DFT results

## CuPdEu2P2 (P-6m2), cell parameters taken from Ca2PdCuP2
PBEsol+SOC results
D(E) averaged from about 0.2 eV below to about 0.2 eV above E_F: 1.906 states/eV per atom
largest local magnetic moment (spin contribution): 6.421 μB
magnitude of the largest atomic orbital magnetic moment: 0.489 μB

## Be3HgS4 (P-43m)
DFT-LDA results
remark: doubtful: it includes the strain energy of another functional's geometry
E_mix (ref. BeS and HgS, both F-43m): 96.93 meV atom⁻¹

## CuIrMg4 (I422), under 2.5 GPa
r²SCAN results
change in cell volume: -3.148 %

## ZnNi2Sb (Fm-3m)
r²SCAN results
remark: without LO-TO splitting
maximum zone-center phonon frequency (no LO-TO splitting): 178 cm-1

## Hf4VRu (P4/mmm)
HSE12s results
remark: not the ground state
computed VBM–CBM gap: 0.00 eV

## NaLi3Sr2S4 (Cm)
DD-RSH-CAM results
computed direct band gap: 5.522 eV

## TaNbAs4 (Cm), -1.5% uniaxial strain along [001]
HISS+SOC results
computed VBM–CBM gap: 0.00 eV

## PdPtSi4 (P4/mmm), under 5 GPa
OFR2 results
atomic volume: 15.4 Å3/atom

## BeK2Rb2As2 (R-3m)
r²SCAN results
atomic volume: 36.6 Å3/atom

## InAuO2 (P63/mmc)
r2SCAN+rVV10 results
formation energy per atom: -1.20 eV per atom

## Bi2SiO5 (bismuth metasilicate) (Cmc21)
DD-RSH-CAM+SOC results
computed VBM–CBM gap: 4.67 eV

## ScSbSeTe2 (C2/m)
r2SCAN+D3(BJ) results
electron effective mass: 0.55 m_0